DFT results

With RPBE//rev-vdW-DF2, we obtain for the (101) facet of Rh₂Si (#62) (outer planes as cut: Rh/Rh/Si/Si at depths of 0.0/0.2/0.5/1.5 Å, axes: 5.5 × 3.9 × 7.4 Å) (remark: not checked against measurements) a vacuum work function of 4.36 eV. Calculations on cleavage through a sheet of Cr on Cu sites in the (111) plane of Cu (Fm-3m) (4.52 Cr per nm² or 1 per 4 primitive cells of the plane, neutral cell, cut between atomic planes 2.06 Å apart, with Cr on the relaxed surface after cleaving) with DFT (r2SCAN) yield a vacuum work function (of the face with Cr) of 4.64 eV. Calculations on the (102) surface of MoSi2 (I4/mmm) (outer planes as cut: Si/Mo/Si/Si at depths of 0.0/0.4/0.9/1.2 Å, axes: 3.2 × 3.2 × 7.9 Å) with RPBE//rev-vdW-DF2 (remark: not checked against measurements) yield a vacuum work function of 4.59 eV. Measurements on MoSi2 (I4/mmm) find a work function of 4.73 eV. Calculations on the (1 1 -2 14) surface of Ru (P63/mmc) (unreconstructed, vicinal to (0001)) with LDA on rescaled PBEsol geometries (remark: not checked against measurements) yield a vacuum work function of 5.05 eV.